hydroxylated monoclinic ZrO2(-111) surface (4.5 bridging OH/nm²), surface Zr atom (bonded to 6 O, and to O of the adsorbate; 1.6 Å below the adsorbate-free surface's top heavy atom) beside intact adsorbed butanal, surface coverage 0.75 nm⁻² by HSE06 ΔSCF on r2SCAN+rVV10 geometries (remark: its lab check passed, but had no case like this; its calibration, in a metal, may not carry over; a bond of the surface opens; less sure for a transition metal in a compound) => BE(Zr 3d5/2) relative to E_vac of the surface prior to adsorption (single-line experimental calibration) 186.06 eV